Calculated properties

HSE predicts that ReV (space group Imma) has a DOS near EF (about ±0.2 eV) of 0.361 states/eV per atom, a mean carrier speed at the Fermi energy of 6.920 10⁵ m/s, a G_VRH of 167.3 GPa, a Young's modulus (Voigt–Reuss–Hill average) of 426.9 GPa, a Poisson's ratio (Hill) of 0.276 and a polycrystalline longitudinal sound velocity of 6.123 km/s.
GGA-PBEsol predicts that La3NZn (space group P4/mmm) has a DOS near EF (about ±0.2 eV) of 0.861 states/eV per atom, a G_VRH of 32.44 GPa, a Young's modulus (Voigt–Reuss–Hill average) of 82.77 GPa, an elastic constant C11 of 99.63 GPa, an elastic constant C12 of 53.63 GPa and an elastic constant C13 of 36.03 GPa.
HISS+SOC gives Au2Pb5 (space group R-3m) a DOS near EF (about ±0.2 eV) of 0.376 states/eV per atom.
r²SCAN predicts that VCu2 (space group Immm) has a DOS near EF (about ±0.2 eV) of 0.616 states/eV per atom, a mean carrier speed at the Fermi energy of 2.928 10⁵ m/s, a G_VRH of 51.50 GPa, a Young's modulus (Voigt–Reuss–Hill average) of 141.3 GPa, a Poisson's ratio (Hill) of 0.372 and a polycrystalline longitudinal sound velocity of 5.535 km/s.